Computed values

formula & space group & system & functional & remark & result \\
\hline
gaseous Ir(CO)4⁺ & - & cation of: tetracarbonyliridium & ωB97M-V//ωB97X-D3(BJ) & - & ground-state spin multiplicity 1 \\
isolated K atom on suspended pristine graphene & - & where it lands & r2SCAN+rVV10 & the spin state depends on the k-mesh & Hirshfeld moment of K 0.00 μB; net spin moment 0 μB \\
sp²-bonded amorphous BN & - & one H2 molecule, at one cell's lowest site, centred 2.99 Å from the nearest atom of the undisturbed glass, closest contact H to B 2.95 Å & PBE0-D3(BJ) on r2SCAN+rVV10 geometries & not checked against measurements; the glass is a bond-switching model; for the intact gas, which may also react with the glass & solution energy (from the free gas, negative if bound) -0.19 eV \\
diamond cubic Si & Fd$\bar{3}$m & Be at a substitutional site (Be$_{\mathrm{Si}}$), in its lowest form at each charge & HSE06 hybrid DFT & the spin is unsure & transition level above the valence band top at a hydrostatic volume change of -1.5% (0/-1) 0.085 eV; transition level above the valence band top at a hydrostatic volume change of +1.5% (0/-1) 0.098 eV; transition level above the valence band top at -2% biaxial strain in the (001) plane in the most favourable orientation (0/-1) 0.060 eV; transition level above the valence band top at +1% strain under uniaxial stress along [110] in the most favourable orientation (0/-1) 0.077 eV \\